DFT results

The (110) facet of tetragonal CoPt2 (space group I4/mmm) (3.8 Å film) was studied in DFT-PBEsol, where its electronic DOS in a window of about ±0.2 eV centered on the Fermi energy equals 1.447 states/eV per atom, its spin polarisation near the Fermi level equals -42.93 % and its largest local magnetic moment (spin contribution) equals 2.098 μB.
The (110) surface of Au5Zn2 (space group C2/c) (9.1 Å film) was studied in DFT-PBEsol, where its electronic DOS in a window of about ±0.2 eV centered on the Fermi energy equals 0.321 states/eV per atom.
Within DFT (LDA), MgPtIn (space group I4mm) is found to have an electronic DOS in a window of about ±0.2 eV centered on the Fermi energy of 0.299 states/eV per atom and an average band velocity magnitude at E_F of 8.703 10⁵ m/s.
The (010) facet of orthorhombic V3C (space group Pnma) (16.4 Å film) was studied in DFT-PBEsol, where its electronic DOS in a window of about ±0.2 eV centered on the Fermi energy equals 0.931 states/eV per atom.
Within DFT-PBEsol, Zr3Ru2Si4 (space group C2/m) is found to have an electronic DOS in a window of about ±0.2 eV centered on the Fermi energy of 0.483 states/eV per atom, a modulus of rigidity (Hill average) of 90.06 GPa, a Young's modulus E in the Hill approximation of 230.0 GPa, a VRH Poisson's ratio of 0.277, a polycrystalline longitudinal sound velocity of 6.589 km s⁻¹ and a v_t (polycrystal) of 3.659 km s⁻¹.
Within DFT-r2SCAN, orthorhombic CoNi2B (space group Cmcm) is found to have an electronic DOS in a window of about ±0.2 eV centered on the Fermi energy of 0.701 states/eV per atom, a spin polarisation near the Fermi level of -43.80 % and a largest local magnetic moment (spin contribution) of 1.605 μB.
The (110) surface of CaAuInGa (space group C2/m) (8.2 Å film) was studied in DFT (LDA) (remark: doubtful), where its electronic DOS in a window of about ±0.2 eV centered on the Fermi energy equals 0.468 states/eV per atom.
The (10-10) facet of hexagonal Y3AuAl3Ge2 (space group P-62m) (12.1 Å film) was studied in DFT-PBEsol (remark: doubtful), where its electronic DOS in a window of about ±0.2 eV centered on the Fermi energy equals 0.463 states/eV per atom.